Crystal	System	Method	Remark	Wave number (harmonic) [1/cm]
α-cristobalite SiO2(101) with 4.9 single silanols per nm²	band of the O-H stretch of hydrogen-bonded OH bonded to Si (one mode per cell) at the reacting site before the step Zn-O-H* + Hf(NMe2)4 → Zn-O-Hf(NMe2)3* + HNMe2 (earlier: ZnMe2 binds at O-H and loses Me as CH4, then H2O replaces the grafted group's Me with OH, releasing CH4), 1.6 nm² cell	rev-vdW-DF2	such values missed their lab check in r2SCAN+rVV10	2907